DFT results

a-TiSi2O6, one CH4 molecule, at one cell's bottleneck, in a ring of 1 Ti, 5 Si and 6 O atoms, centred 1.81 Å from the nearest atom of the undisturbed glass, closest contact H to O 2.07 Å, at the transition state
functional: r2SCAN+rVV10
remark: a learned potential made the glass
harmonic wavenumber of the guest with the glass held still (7th highest mode): 1380 cm-1
harmonic wavenumber of the guest with the glass held still (8th highest mode): 1370 cm-1
harmonic wavenumber of the guest with the glass held still (9th highest mode): 1330 cm-1
harmonic wavenumber of the guest with the glass held still (10th highest mode): 560 cm-1
harmonic wavenumber of the guest with the glass held still (11th highest mode): 530 cm-1
harmonic wavenumber of the guest with the glass held still (12th highest mode): 480 cm-1

a-GeS2, one CH4 molecule, static geometry at the minimum-energy site of one simulation cell, centre 3.28 Å from the closest atom of the guest-free glass, closest contact H···S = 2.98 Å
functional: r2SCAN+rVV10
remark: a learned potential made the glass
harmonic wavenumber of the guest with the glass held still (7th highest mode): 1310 cm-1
harmonic wavenumber of the guest with the glass held still (8th highest mode): 1310 cm-1
harmonic wavenumber of the guest with the glass held still (9th highest mode): 1300 cm-1
harmonic wavenumber of the guest with the glass held still (10th highest mode): 220 cm-1
harmonic wavenumber of the guest with the glass held still (11th highest mode): 210 cm-1
harmonic wavenumber of the guest with the glass held still (12th highest mode): 190 cm-1

a-HfAl2O5, one triplet O2 molecule, at the saddle point of the hop through one cell's limiting aperture, centered 1.74 Å from the closest atom of the undeformed glass, nearest contact O–Al 1.92 Å
functional: r2SCAN+rVV10
remark: a learned potential made the glass; bonds of the glass change; the search can miss sites where the gas takes an electron or reacts; for the intact gas, which may also react with the glass; what the saddle joins is unconfirmed; the gas is partly an ion, which semilocal DFT favours; some of the gas's spin passes to the glass; one of the path's saddles is unconfirmed, so the barrier may be too low; a lower path may be missing; the top is approximate, as no saddle converged
harmonic wavenumber of the guest with the glass held still (highest mode): 1180 cm-1
harmonic wavenumber of the guest with the glass held still (2nd highest mode): 610 cm-1
harmonic wavenumber of the guest with the glass held still (3rd highest mode): 540 cm-1
harmonic wavenumber of the guest with the glass held still (4th highest mode): 370 cm-1
harmonic wavenumber of the guest with the glass held still (5th highest mode): 260 cm-1